SiH2(NHtBu)2 adsorbed on Si(111), with one Cl on each top Si atom, coverage 0.65 per nm², intact
functional: r²SCAN+rVV10
remark: not checked against measurements
adsorption energy (negative if bound): -0.51 eV

hexagonal NTa (P6̄m2), vacancy-assisted Fe migration, at a N lattice site with a paired N vacancy, rich limits bounded by the pure elements or by spontaneously forming vacancies, no competing compounds included
functional: optB86b-vdW on r²SCAN geometries
remark: the same calculation in r2SCAN missed its lab check; may not be converged with the cell's size; a lower path may be missing; diffusion in real samples may be far faster
activation energy of diffusion with equilibrium vacancies (Ta-rich): 3.86 eV
activation energy of diffusion with equilibrium vacancies (N-rich): 6.53 eV

amorphous InGaZnO4 with 6.9 OH per nm², band of the twist of SiH2 bonded to two O (one mode per cell) at the reacting site after the step O-SiH2(NHtBu)* + H2O → O-SiH2(OH)* + tBuNH2 (earlier: SiH2(NHtBu)2 binds at O-H and loses NHtBu as tBuNH2), 1.2 nm² cell
functional: r²SCAN+rVV10
remark: one small patch, and a learned potential made the glass; the product may have lower forms
share of the named motion in the band: 71 %

isolated Mo adatom on Cu(111) with 25% Mn in the top layer
functional: transition-state theory on RPBE with PBEsol's prefactor
remark: not checked against measurements; functionals disagree on its spin; the added element's arrangement is assumed; the prefactor is assumed, and may be tenfold off
rate per path of exchange with a surface atom (25 °C): 2.7e-06 s⁻¹
rate per path of exchange with a surface atom (100 °C): 0.012 s⁻¹
rate per path of exchange with a surface atom (250 °C): 170 s⁻¹
rate per path of exchange with a surface atom (400 °C): 35000 s⁻¹

reaction Ru(Me-amd)2(CO)2* → Ru(Me-amd)2(CO)* + CO* on Ru(10-15) precovered with 5.9 CH3 per nm², 1.69 nm² cell, Me-amd: N,N'-dimethylacetamidinate
functional: r²SCAN+rVV10//rev-vdW-DF2
remark: the same calculation in rev-vdW-DF2 missed its lab check on clean surfaces' barriers; the layer rearranges into a higher form than its reference, and a lower one may exist; the saddle has no imaginary mode on a rigid slab; the search may have missed a lower arrangement of the layer
activation barrier from the adsorbed reactant: 0.54 eV

Al(CH₃)₃* on hfac-precovered Rh(211) (1.7 hfac/nm²), 1.78 nm² cell, hfac: hexafluoroacetylacetonate
functional: rev-vdW-DF2
remark: this method missed its lab check on clean surfaces; the layer rearranges into a higher form than its reference, and a lower one may exist; an adsorbed state may be short-lived; it may split as it lands; the layer has a lower arrangement that the search missed; the search may have missed a lower arrangement of the layer; the clean surface's cell may differ in width
change in adsorption energy from the clean surface (positive if weaker): 0.05 eV

gas-phase dissociative electron attachment e⁻ + GaCl3(OMe2) → GaCl2(OMe2)⁻ (as loosely held pieces) + Cl
functional: CCSD(T)//ωB97X-D3(BJ)
remark: not checked against measurements
thermochemical threshold energy at 0 K: 1.90 eV

a Si vacancy near the interface of Si2N2O on Si(001), 2.1 Å into the Si from interface 2, at a site bonded to 4 Si
functional: HSE06
remark: one site in one model; one charge is only metastable; this method missed its lab check
transition level above valence band of Si (+2/+1): -0.20 eV
transition level below conduction band of Si (+2/+1): 1.32 eV
transition level above valence band of amorphous Si2N2O (+2/+1): 1.59 eV
transition level below conduction band of amorphous Si2N2O (+2/+1): 3.42 eV
transition level above valence band of Si (0/-1): 1.14 eV
transition level below conduction band of Si (0/-1): -0.01 eV

Ti_Ni at the Σ7 (321)[1̄11] STGB in CsCl-type NiAl, areal solute density 1.09 atoms/nm²
functional: r2SCAN
remark: not checked against measurements
segregation energy from the same sort of site in bulk NiAl (negative if bound) (most stable site): -1.19 eV

Nb-doped HfS₂ (P3̅m1), 11.1% Nb_Hf, 1.7×10²¹ cm⁻³, neutral dopants periodically arranged in the layered bulk, cell fixed to the undoped r2SCAN+rVV10 one, spin-orbit interaction omitted
functional: HSE06 on r²SCAN+rVV10 geometries
remark: not checked against measurements; its carriers are neither clearly free nor bound
calculated mean energy of the minority-spin impurity band in the gap (above the valence band edge): 1.82 eV
calculated bottom of the minority-spin impurity band in the gap (above the valence band edge): 1.72 eV
calculated top of the minority-spin impurity band in the gap (above the valence band edge): 1.93 eV
filling of the minority-spin impurity band in the gap: 0.0 %
share on Nb of the minority-spin impurity band in the gap: 33 %
share on Nb's neighbors of the minority-spin impurity band in the gap: 11 %

clean RuO₂(110) surface, ordered monolayer of the amine C12H27N (R-NH2 → RNH2*, R = dodecyl), molecular coverage 2.55 nm⁻², 1 per periodic cell
functional: BEEF-vdW on rev-vdW-DF2 geometries
remark: this kind of calculation missed its lab check; r2SCAN+rVV10's magnetism here may be an artefact; such changes were mostly too negative; without spin, though the layer may be magnetic
change in work function on coating: -1.76 eV

Si–N bond-breaking reaction between OH⁻ and a cluster mimicking silicon nitride (Si(NH₂)₃-NH₂) under aqueous conditions, no added explicit water, 1 mol L⁻¹ etchant, associative reaction path
functional: DLPNO-CCSD(T)/CBS//B3LYP-D4 plus ωB97M-V/SMD solvation
remark: this method missed its lab check; with so few waters the barrier may be far off; ωB97M-V's Si-N barriers are far below those from measured etch rates
Gibbs energy barrier at 25 °C (largest rise from the reactants or any minimum reached first): 76.5 kJ/mol
log10 of the Eyring rate per bond in s⁻¹ (25 °C, 1 mol/L of etchant): -0.6

cubic NTi (Fm3̄m), Be at an interstitial site
functional: RPBE on r²SCAN geometries
remark: not checked against measurements
solution energy (against bulk Be): 3.65 eV

gallium substituting for aluminum near the interface of amorphous Al₂O₃ on amorphous InGaZn₄O₇, 5-coordinated site (all O) in amorphous Al₂O₃, 5.1 Å away from interface 2
functional: HSE06
remark: one site in one model; shallow levels aren't counted
stable charge across the gap of amorphous InGaZn4O7: 0.00 e

ZrSiO4 (I41/amd), Al on Si's site next to P on Si's site, in its lowest form at each charge
functional: DD-r²SCAN
remark: not checked against measurements
relaxation volume (charge +1, Fermi level at the valence band top): 3.6 Å³
relaxation volume (charge +1, Fermi level at the conduction band bottom): 7.9 Å³

Sn substituting for Si at the coincidence interface of Si-terminated CoSi2(111) with β-Si3N4(0001), one solute atom per 0.49 nm², matched at 4:1 surface cells, rotated by 0°, Si3N4 strained by -1.2% and -1.2%
functional: PBEsol
remark: not checked against measurements; an idealized interface, with no sites tried inside the Si3N4; depends on the coverage, as the cell is narrow
segregation energy from a substitutional site in bulk CoSi2 (negative if bound) (most stable site): -0.12 eV

CH₃CH₂O on Ir(111) at an initial Cp coverage of 1.9 nm⁻², A = 1.61 nm²
functional: rev-vdW-DF2
remark: the layer has a lower arrangement that the search missed
shortest bond from adsorbate O to surface Ir: 2.02 Å
longest C-H bond length within the adsorbate: 1.12 Å
C-C bond length within the adsorbate: 1.52 Å
C-O bond length within the adsorbate: 1.40 Å

amorphous In-Ga-Zn-O (In:Ga:Zn = 1:3:2), O atom (neighbours Ga at 1.91 Å (which has 4 O), Ga at 2.02 Å (5 O), Zn at 2.24 Å (4 O), In at 2.26 Å (6 O); 2.18 Å from the defect) at an O vacancy holding one H (charge +1; as H on metal; the missing O was bonded to 2 Ga and 2 Zn; nearest metals Zn at 1.7 Å, Ga at 1.9 Å, Ga at 2.3 Å, Zn at 2.4 Å and Ga at 3.4 Å)
functional: r²SCAN ΔSCF
remark: not checked against measurements; a learned potential made the glass; without the cell's charged background, about 0.2 eV higher per unit of positive charge
core-level O 1s binding-energy shift (relative to its element's mean in the defect-free film): -0.23 eV

cubic BN (F4̄3m), Ti at the B position, lowest-energy configuration for each charge state
functional: r2SCAN
remark: not checked against measurements
transition level above valence band (+1/0): 2.89 eV
pressure coefficient of the transition level's height above the valence band (+1/0): 5 meV/GPa
pressure coefficient of the transition level's depth below the conduction band (+1/0): -1 meV/GPa

AlSb (F-43m), cleavage on the (111) plane, cut between atomic planes 2.67 Å apart, with Al outermost on one side and Sb on the other
functional: r2SCAN
rigid separation energy (at a rigid opening of 1.05 Å): 1.122 J/m²
rigid separation energy (at a rigid opening of 1.4 Å): 1.500 J/m²
rigid separation energy (at a rigid opening of 1.9 Å): 1.865 J/m²
rigid separation energy (at a rigid opening of 2.6 Å): 2.097 J/m²
rigid separation energy (at a rigid opening of 3.6 Å): 2.188 J/m²

AlN, Ca at the Al position neighboring H at an interstitial site, total magnetization (μB): 1 for q = +1, 0 for q = 0
functional: HISS
remark: such values missed their lab check
vertical emission energy if radiative (electron capture at charge +1): 4.73 eV
vertical photoionization energy (electron release from charge 0): 6.59 eV
vertical photoionization energy (hole release from charge +1): 1.88 eV

hydroxylated monoclinic ZrO2(-111), with 4.5 bridging OH per nm², Si atom (in C4H13N2Si; bonded to H and 2 N, and to O of the surface) of the adsorbed product of the step O-H* + SiH(NMe2)3 → O-SiH(NMe2)2* + HNMe2, coverage 0.75 per nm²
functional: r²SCAN ΔSCF on r²SCAN+rVV10 geometries
remark: not checked against measurements; the product may have lower forms
core-level Si 2p3/2 binding-energy shift (relative to Si bonded to H and 3 N in gaseous SiH(NMe2)3): -0.14 eV
initial-state part of the Si 2p3/2 shift (relative to Si bonded to H and 3 N in gaseous SiH(NMe2)3): 0.88 eV
final-state (screening) part of the Si 2p3/2 shift (relative to Si bonded to H and 3 N in gaseous SiH(NMe2)3): -1.02 eV

gas-phase dissociative ionization e⁻ + NbO(OH)(OiPr)2 → NbO(OiPr)2⁺ + OH + 2 e⁻
functional: ωB97M-V//ωB97X-D3(BJ)
remark: not checked against measurements
thermochemical threshold energy at 0 K: 11.99 eV

TMS-functionalized α-cristobalite SiO₂(101) with 2.4 O-TMS and 2.4 OH per nm², C atom (in a molecule with no bond to the surface; bonded to 2 H, N and C; one of 4 alike) of intact adsorbed Hf(NEtMe)4, θ = 0.61 nm⁻²
functional: PBEsol ΔSCF on r²SCAN+rVV10 geometries
remark: its lab check passed, but had no case like this; one of several forms of this termination
core-level C 1s binding energy (from the vacuum level of the adsorbate-free surface, calibrated to one measured line): 290.15 eV